Calculated properties

| formula | space group | case | functional | calculated band gap [eV] |
|---|---|---|---|---|
| CoPdNi | C2/m | (100) surface, 10.6 Å film | PBEsol | 0.00 |
| FeRh$_{2}$In | Fm-3m | - | r2SCAN+rVV10 | 0.00 |
| Mg3Y2Au4 | P-3m1 | (10-10) surface, 16.4 Å film | LDA | 0.00 |
| (101)-oriented Nb$_{5}$Mo$_{4}$Cu surface | P4/mmm | film thickness 9.4 Å | LDA | 0.00 |
| KLi2SbSe4 | I-42m | (100) surface, 7.0 Å film | mBEEF | 2.25 |
| ordered MgGeS$_{1.5}$Te$_{1.5}$ | Cm | - | PBEsol | 0.00 |
| ScGaN2 | Cm | (010) surface, 6.7 Å film | HISS | 3.25 |
| (110)-oriented TiSnS$_{3}$Se surface | Imm2 | film thickness 15.1 Å | HSE06 | 1.15 |
| MgSc2N | P63/mmc | (11-20) surface, 4.8 Å film | HSEsol | 0.00 |
| BaAg2Al | P63/mmc | (10-10) surface, 7.9 Å film | HSE06 | 0.00 |
| LiSr4Nb3O12 | Im-3m | - | mBEEF | 2.88 |
| TiHf$_{2}$NbO$_{8}$ | Cmmm | - | HSE06 | 1.85 |